Task: estimate the HSE06 hybrid DFT result for Ba$_{2}$GaTe$_{4}$ (P2$_{1}$/m, no. 11).
Answer: density of states within about 0.4 eV of the Fermi level 0.062 states/eV per atom

Task: estimate the vdW-DF-C09 result for In$_{6}$N$_{3}$PAs$_{2}$ (P31m, no. 157).
Answer: density of states within about 0.4 eV of the Fermi level 0.144 states/eV per atom

Task: estimate the r2SCAN+D3(BJ) result for V2CP2 (C2/m).
Answer: density of states within about 0.4 eV of the Fermi level 0.398 states/eV per atom and highest zone-centre vibration of the computed cell 683.6 cm⁻¹

Q: What does HSE06 hybrid DFT give for CaCdSi (Cmcm, no. 63)?
A: The density of states within about 0.4 eV of the Fermi level is 0.121 states/eV per atom.

Q: What does HSE06 hybrid DFT give for SrCd$_{2}$GeSi (Fmm2, no. 42)?
A: The density of states within about 0.4 eV of the Fermi level is 0.250 states/eV per atom and the highest zone-centre vibration of the computed cell is 334.9 cm⁻¹.

Task: estimate the DFT-LDA result for CoPdPt$_{2}$Ni$_{4}$Ge$_{2}$Si$_{2}$ (I4mm, no. 107).
Answer: density of states within about 0.4 eV of the Fermi level 0.392 states/eV per atom and energy of mixing from PdPtNi2GeSi and CoPtNi2GeSi in the P4mm structure -1.843 meV/atom

Q: What does HSE06+D3(BJ) give for TiTaS (P4/nmm, no. 129)?
A: The density of states within about 0.4 eV of the Fermi level is 0.346 states/eV per atom and the highest zone-centre vibration of the computed cell is 397.5 cm⁻¹.

Q: What does SG4 give for W$_{3}$Ta$_{4}$Mo$_{5}$ (Imm2, no. 44)?
A: The density of states within about 0.4 eV of the Fermi level is 0.501 states/eV per atom and the energy of mixing from WMo3 and WTa3 in the Fm-3m structure is -96.36 meV/atom.

Task: estimate the rVV10 result for MnFeAs4 (P2/m).
Answer: density of states within about 0.4 eV of the Fermi level 0.443 states/eV per atom, spin polarisation near the Fermi level -52.41 % and largest spin moment on one atom 1.090 μB

Task: estimate the GGA-PBEsol result for Ge9C5 (R3m).
Answer: density of states within about 0.4 eV of the Fermi level 0.184 states/eV per atom

Q: What does rev-vdW-DF2 give for Ca$_{2}$Rh$_{3}$Co$_{2}$B$_{4}$ (Fmmm, no. 69)?
A: The density of states within about 0.4 eV of the Fermi level is 0.365 states/eV per atom.

Q: What does rVV10 give for CdSnS2 (P4/mmm)?
A: The density of states within about 0.4 eV of the Fermi level is 0.176 states/eV per atom and the highest zone-centre vibration of the computed cell is 233.8 cm⁻¹.

Task: estimate the GGA-PBEsol result for CaCdCu$_{4}$O$_{6}$ (Pmm2, no. 25).
Answer: density of states within about 0.4 eV of the Fermi level 0.287 states/eV per atom, shear modulus (Hill average) 27.80 GPa, Young's modulus (Hill average) 74.43 GPa, Poisson's ratio (Hill average) 0.339, longitudinal speed of sound in a polycrystal 4.413 km/s and transverse speed of sound in a polycrystal 2.181 km/s

Q: What does r2SCAN meta-GGA give for CoNi$_{3}$Si$_{8}$ (Pm-3m, no. 221) (-0.75% [110] uniaxial strain)?
A: The density of states within about 0.4 eV of the Fermi level is 0.139 states/eV per atom, the energy relative to the unstrained cell is 0.429 meV/atom and the uniaxial stress, positive in tension is -1.567 GPa.

Q: What does TASK give for ScVO$_{2}$Br$_{2}$ (Pmm2, no. 25)?
A: The density of states within about 0.4 eV of the Fermi level is 0.336 states/eV per atom, the spin polarisation near the Fermi level is 100 % and the largest spin moment on one atom is 2.051 μB.

Q: What does GGA-PBEsol give for Ba$_{3}$SrGa$_{4}$Si$_{4}$ (P-6m2, no. 187) (-1.5% [0001] uniaxial strain)?
A: The density of states within about 0.4 eV of the Fermi level is 0.460 states/eV per atom, the energy relative to the unstrained cell is 1.342 meV/atom and the uniaxial stress, positive in tension is -1.154 GPa.